DFT results

| Formula | System | Theory | Remark | ΔEf at the gate-electrode Fermi level, O2 molecules as reference [eV] | Energy change on transferring O from this site to an interstitial site within the gate metal (negative if favorable) [eV] | Scavenging energy for moving this site's O into an existing C vacancy in the electrode (negative = favourable) [eV] | Relocation energy of oxygen from this site to the nearest interface (negative if favorable) [eV] |
|---|---|---|---|---|---|---|---|
| an O vacancy in a stack of monoclinic HfO2(001) between Ti3AlC(001) electrodes | 4.9 Å from the electrode's outer plane at interface 2, in the monoclinic HfO2, at a site bonded to 3 Hf, 7.5×10¹³ per cm² | r2SCAN | one site in one model; not checked against measurements | 6.77 | 2.61 | 1.15 | 1.38 |